Simulation summary

With r2SCAN shifted to the HSE06 gap, we obtain for CsMoO2(NO3)3 [C2, #5] a long-wavelength limit of the optical refractive index n_∞ of 1.70, an ε_∞ of 2.90, a refractive index at 589 nm of 1.74, a long-wavelength birefringence of 0.044, a 589 nm birefringence of 0.044 and an Abbe's number of 31.